When one impact of a neutral 25 eV Ar atom on hydroxylated monoclinic HfO2(001), with 7.6 bridging OH per nm², after adding 7.6 HF per nm² (incident along the normal, on a line that passes 1.80 Å from H 0.1 Å above the top and 0.96 Å from F 0.9 Å below the top, slab at 0 K, depths below the host's highest atom, negative above it) is calculated with r²SCAN molecular dynamics (remark: the total energy wasn't well conserved; one trajectory, not a mean), the potential energy change at 39.6 fs is 13.22 eV, the potential energy change at 59.1 fs is 15.68 eV, the potential energy change at 130.5 fs is 14.12 eV, the potential energy change at 189.2 fs is 12.71 eV, the potential energy change at 214.9 fs is 12.29 eV and the potential energy change at 263.4 fs is 11.47 eV.
We ran r²SCAN molecular dynamics on one impact of a neutral 50 eV Ar atom on Si(111), with one CH3 on each top Si atom (incident along the normal, on a line that passes 1.03 Å from H 2.3 Å above the top and 1.30 Å from H 2.3 Å above the top, slab at 0 K, depths below the host's highest atom, negative above it) (remark: one trajectory, not a mean) and found that its potential energy change at 27.5 fs is 5.33 eV, its potential energy change at 32.2 fs is 9.30 eV, its potential energy change at 54.1 fs is 16.47 eV, its potential energy change at 62.1 fs is 28.33 eV, its potential energy change at 88.6 fs is 20.72 eV and its potential energy change at 187.4 fs is 27.72 eV.
We ran r²SCAN molecular dynamics on one impact of a neutral 25 eV Ar atom on W(110) surface, bare before 14.2 O per nm² were added (normally incident, aim offset 0.1 Å from the highest W atom, line passing O (1.2 Å above the top) at 1.59 Å and O (1.2 Å above the top) at 1.61 Å, slab 0 K, depth origin at the host's highest atom, increasing downward, negative above) (remark: one trajectory, not a mean) and found that its potential energy change at 44.3 fs is 7.36 eV, its potential energy change at 54.9 fs is 9.98 eV, its potential energy change at 65.2 fs is 12.36 eV, its potential energy change at 75.4 fs is 10.04 eV, its potential energy change at 116.7 fs is 10.68 eV and its potential energy change at 323.9 fs is 7.90 eV.
We ran r²SCAN molecular dynamics on one impact of a neutral 25 eV Kr atom on bare Mo(110) (incident along the normal, on a line that passes 0.87 Å from Mo at the top and 0.84 Å from Mo 2.1 Å below the top, slab at 0 K, depths below the host's highest atom, negative above it) (remark: one trajectory, not a mean) and found that its potential energy change at 249.3 fs is 6.03 eV and its potential energy change at 375.3 fs is 6.86 eV.